Calculated properties

Compound, Symmetry, System, Functional, Remark, Result
ditungsten nitride (W₂N), "I4₁/amd, #141", on the lattice of Ti2N, r²SCAN+D3(BJ)-ATM, -, "DOS near E_F (about ±0.2 eV) 0.674 states/eV per atom; ħω_p (directional average) 5.897 eV; in-plane Drude plasma frequency 5.722 eV; bare c-axis plasma frequency ω_p,c 6.232 eV; bulk resistivity × MFP, directional mean 7.458 10⁻¹⁶ Ω m²; (ρλ)_ab 7.614 10⁻¹⁶ Ω m²"
CsCl-type AlIr, -, -, PBEsol, doubtful, DOS near E_F (about ±0.2 eV) 0.255 states/eV per atom; mean Fermi velocity ⟨v_F⟩ 3.488 10⁵ m/s
LaPd₂Ge₂, "I4/mmm, #139", -, r²SCAN, -, DOS near E_F (about ±0.2 eV) 0.507 states/eV per atom
LaH, P63/mmc, -, LDA, -, DOS near E_F (about ±0.2 eV) 0.666 states/eV per atom; mean Fermi velocity ⟨v_F⟩ 3.400 10⁵ m/s